{"formula": "cubic HfO2", "sg": "Fm-3m, #225", "xc": "DFT (r2SCAN)", "energy of formation [eV per atom]": -3.72, "experiment": "HfO2 (monoclinic, P21/c): formation enthalpy = -1140 kJ/mol (298 K)"}
{"formula": "ScZrOs2", "sg": "Fm-3m, #225", "xc": "DFT (r2SCAN)", "energy of formation [eV per atom]": -0.55}
{"formula": "Pd4Se", "sg": "P-42_1c, #114", "xc": "r2SCAN+rVV10", "energy of formation [eV per atom]": -0.18}
{"formula": "ZrFeCo", "sg": "Imma, #74", "xc": "DFT (r2SCAN)", "energy of formation [eV per atom]": -0.21}
{"formula": "Ti2WTc", "sg": "Fm-3m, #225", "xc": "DFT (r2SCAN)", "energy of formation [eV per atom]": -0.15}
{"formula": "Mn3NiN antiperovskite", "xc": "DFT (r2SCAN)", "energy of formation [eV per atom]": -0.36}
{"formula": "BaSb2O(BO3)2", "sg": "Pnma", "xc": "DFT (r2SCAN)", "energy of formation [eV per atom]": -2.25}
{"formula": "MnPd5", "sg": "P-62m, #189", "xc": "DFT (r2SCAN)", "energy of formation [eV per atom]": -0.23}
{"formula": "Na2Co12Si7", "sg": "P-6, #174", "xc": "DFT (r2SCAN)", "energy of formation [eV per atom]": -0.19}
{"formula": "Mg2HgZn2Se5", "sg": "I-4m2, #119", "xc": "r2SCAN+rVV10", "energy of formation [eV per atom]": -0.94}
{"formula": "baddeleyite-type NbON", "xc": "DFT (r2SCAN)", "energy of formation [eV per atom]": -1.99}
{"formula": "CaCdGe2As4", "sg": "I-4", "xc": "r2SCAN+rVV10", "energy of formation [eV per atom]": -0.30}
{"formula": "Sc3P2", "sg": "Pnma, #62", "xc": "r2SCAN+rVV10", "energy of formation [eV per atom]": -1.44}
{"formula": "Cs2PtC2", "sg": "P-3m1, #164", "xc": "DFT (r2SCAN)", "energy of formation [eV per atom]": -0.18}
{"formula": "tetragonal Cr2B", "xc": "DFT (r2SCAN)", "energy of formation [eV per atom]": -0.22}
{"formula": "Hf2CoAl8", "sg": "P4/mmm, #123", "xc": "DFT (r2SCAN)", "energy of formation [eV per atom]": -0.43}
{"formula": "In4SbTe3", "sg": "I4/mmm", "xc": "r2SCAN+rVV10", "energy of formation [eV per atom]": -0.34}
{"formula": "Ag2MgSnSe4", "sg": "P-42m, #111", "xc": "DFT (r2SCAN)", "energy of formation [eV per atom]": -0.57}
{"formula": "Y2MoO6", "sg": "P2/c, #13", "xc": "DFT (r2SCAN)", "energy of formation [eV per atom]": -3.20}
{"formula": "Au2GeP2", "sg": "C2/m", "xc": "DFT (r2SCAN)", "energy of formation [eV per atom]": -0.10}
{"formula": "ZnAuGaS3", "sg": "Cm, #8", "xc": "r2SCAN+rVV10", "energy of formation [eV per atom]": -0.59}
{"formula": "SrLaGa3O7", "sg": "Cmm2, #35", "xc": "DFT (r2SCAN)", "energy of formation [eV per atom]": -2.68}
{"formula": "CuV5O12", "sg": "C2/m, #12", "xc": "r2SCAN+U", "energy of formation [eV per atom]": -2.19}
{"formula": "Na4As3", "sg": "Cmcm, #63", "xc": "r2SCAN+rVV10", "energy of formation [eV per atom]": -0.52}